Calculated properties

AM05 predicts that AgF2 (010) [No. 60] (10.6 Å thick layer) (remark: doubtful: it includes the strain energy of another functional's geometry) has a surface energy of 0.75 J/m².
rVV10 predicts that a substitutional C impurity at the As site in Sb2AsS2 [No. 12] (1 in every 6 substituted) has a substitutional energy of 3.06 eV.